First-principles data

* trigonal Ir7Mn2 (P-31m): PET-OMat-S (machine-learned potential) (remark: not the ground state; without LO-TO splitting) highest zone-center phonon 247 cm-1
* tetragonal MnIr8 (I4/mmm): DFT (PBEsol) (remark: without LO-TO splitting) highest zone-center phonon 224 cm-1
* rhombohedral CaBi2NbO6 (R3): SevenNet-l3i5 (machine-learned potential) (remark: without LO-TO splitting) highest zone-center phonon 564 cm-1
* rhombohedral Cd4Hg3S2Se5 (R3m): PET-OMat-S (machine-learned potential) (remark: without LO-TO splitting) highest zone-center phonon 195 cm-1
* monoclinic Li2MgSiS2Te2 (C2): SG4 (remark: without LO-TO splitting) highest zone-center phonon 509 cm-1
* tetragonal SrAg2S2 (I4/mmm): PET-OMAD-S (machine-learned potential) (remark: without LO-TO splitting) highest zone-center phonon 261 cm-1
* tetragonal Nb2VW (P4/mmm): MACE-MPA-0 (machine-learned potential) (remark: without LO-TO splitting) highest zone-center phonon 231 cm-1
* monoclinic La4AlSbSe2 (P2/m): SevenNet-l3i5 (machine-learned potential) (remark: without LO-TO splitting) highest zone-center phonon 196 cm-1
* vacancy-ordered double perovskite rubidium chloroplatinate, +1% (001) biaxial strain: DFT (PBEsol) (remark: without LO-TO splitting) highest zone-center phonon 338 cm-1
* tetragonal MnRh5Co2 (I4/mmm): MACE-MPA-0 (machine-learned potential) (remark: without LO-TO splitting) highest zone-center phonon 226 cm-1
* Co3PtGe4 (C2/m): SevenNet-0 (machine-learned potential) (remark: without LO-TO splitting) highest zone-center phonon 255 cm-1
* hexagonal Ni5Si (P-62m): MACE-MPA-0 (machine-learned potential) (remark: without LO-TO splitting) highest zone-center phonon 308 cm-1